Within DFT (PBEsol), LaInN2 (No. 123) is found to have a N(E) within ~0.2 eV of E_F of 0.342 states/eV per atom and an average Fermi velocity of 3.031 10⁵ m/s.
Within DFT (r2SCAN), TaNbWC3 (No. 156) ((0001) plane strained biaxially by -1.5%, remaining dimensions unchanged) is found to have a N(E) within ~0.2 eV of E_F of 0.379 states/eV per atom, an E(ε) − E(0) of 12.59 meV atom⁻¹ and an average of the two in-plane principal stresses (tension taken as positive) of -12.73 GPa.